Calculated properties

Within r2SCAN, HfReSi [P-62m] is found to have a main component V<sub>zz</sub> of the EFG tensor at Hf of 13.4 ×10²¹ V/m², an asymmetry parameter η of the Hf EFG tensor of 0.49, an abs(C<sub>Q</sub>) for Hf of 1096 MHz, a highest Hf NQR frequency of 229 MHz, a main component V<sub>zz</sub> of the EFG tensor at Re of 18.8 ×10²¹ V/m² and an asymmetry parameter η of the Re EFG tensor of 0.05.